When a near-interface V_O for SiO<sub>2</sub> on polar 4H-SiC faces, model 3 (5.6 Å into the amorphous SiO2 from interface 1, the Si face, (0001), of 4H-SiC against SiO2, total charge 0, reaction: Si-Si + H2 → Si-H + H-Si) is calculated with r²SCAN (remark: one path at one site in one model; may include a change elsewhere in the stack; not checked against measurements), the forward barrier is 1.93 eV, the reverse barrier is 3.33 eV and the reaction energy (final less initial state) is -1.40 eV.